DFT results

According to DFT-PBEsol, MgAlSe2I (P2/m) (+3.6% shear strain between [001] and [010]) has a strain energy per atom of 1.247 meV/atom and a shearing stress of 0.414 GPa.
According to DFT-PBEsol, InBSb2 (R3m) has a density of states within about 0.2 eV of the Fermi energy of 0.221 states/eV per atom.
According to DFT-PBE, La2RuBiO6 (Fm-3m) has a density of states within about 0.2 eV of the Fermi energy of 0.373 states/eV per atom, a spin polarisation in the vicinity of the Fermi level of -86.82 % and a largest atomic spin magnetic moment of 0.778 μB.
According to DFT-PBE, In2AlSb3 (I-4m2) (remark: doubtful) has an elastic tensor component C13 of 28.96 GPa, an elastic tensor component C33 of 58.27 GPa and an elastic tensor component C44 of 27.18 GPa.